Computed values

We ran r2SCAN+rVV10 on Al5 cluster on Ir(111) (most stable structure that is 3D or stands on the surface) and found that its shortest Al-Al distance in the cluster is 2.52 Å, its shortest bond length to surface Ir is 2.39 Å, its net spin magnetization of the cluster by Hirshfeld partitioning is 0.0 Bohr magnetons and its binding energy of the cluster to the surface, relative to the free cluster in the same frozen geometry (positive if bound) is 14.32 eV.
We ran r2SCAN+rVV10 on Al_5 on clean ZrN(100) (most stable structure that is 3D or stands on the surface) and found that its shortest Al-Al distance in the cluster is 2.67 Å, its shortest bond length to surface N is 2.00 Å, its total Bader charge of the cluster is 0.70 e, its net spin magnetization of the cluster by Hirshfeld partitioning is 0.0 Bohr magnetons and its binding energy of the cluster to the surface, relative to the free cluster in the same frozen geometry (positive if bound) is 9.68 eV.
When a 5-atom Al cluster on bare TiN(100) (lowest flat-lying form) is calculated with r2SCAN+rVV10, the shortest Al-Al distance in the cluster is 2.83 Å, the shortest bond length to surface N is 1.94 Å, the total Bader charge of the cluster is 1.98 e, the net spin magnetization of the cluster by Hirshfeld partitioning is 0.0 Bohr magnetons and the binding energy of the cluster to the surface, relative to the free cluster in the same frozen geometry (positive if bound) is 9.56 eV.
We ran r2SCAN+rVV10 on Al_4 cluster on Si(111):H with each top-layer Si atom bonded to one H (most stable structure that is 3D or stands on the surface) (remark: the heaped form may be barely stable, or a saddle) and found that its shortest Al-Al distance in the cluster is 2.54 Å, its shortest bond length to surface H is 1.72 Å, its net spin magnetization of the cluster by Hirshfeld partitioning is 0.0 Bohr magnetons and its binding energy of the cluster to the surface, relative to the free cluster in the same frozen geometry (positive if bound) is 0.72 eV.